Computed values

γ-surface point at 50% of the 1/3[1$\bar{1}$00] slip vector on (0001) in a disordered hcp Ru$_{0.833}$W$_{0.167}$ alloy, in the absence of segregation / r²SCAN (remark: rough) / increase in separation across the fault, along the fault normal: 0.10 Å
gas-phase EI fragmentation pathway N$_{2}$O + e⁻ → NO + N⁺ + 2e⁻, parent molecule: nitrous oxide / B2GP-PLYP-D3(BJ)//ωB97X-D3(BJ) (remark: this method's mean absolute error is over its lab check's limit) / thermodynamic energy threshold E$_{thr}$ at 0 K: 19.45 eV